Simulation summary

r²SCAN gives LiPdIn2 in Fm-3m a ΔHf of -0.52 eV per atom.
r²SCAN predicts that HgIn2S4 in #82 has a ΔHf of -0.60 eV per atom.
r²SCAN predicts that Rh3SnH in #221 has a ΔHf of -0.30 eV per atom.
r²SCAN gives Ni3HgGaS2 in #166 a ΔHf of -0.36 eV per atom.